Simulation summary

compound, symmetry, case, method, average DOS within approximately ±0.4 eV of the Fermi level [states/eV per atom]
LaRhSb2, "C2/m, monoclinic", "Ni substitutional on Rh, 1 out of 8", HSE06, 0.431
Sc2Rh3Sn2, "R3m, rhombohedral", "Bi substitutional on Sn (11-fold site), 1 out of 8", TM, 0.362
ZrNi2Cu, "I4/mmm, tetragonal", "neutral Zr on the Ni site, simulation box of 32 atoms", HISS, 0.346
Ca2Ni3GaGe4, "P-4m2, tetragonal", "neutral Ni on the Ge site (site 2 of 3), simulation box of 30 atoms", LDA, 0.511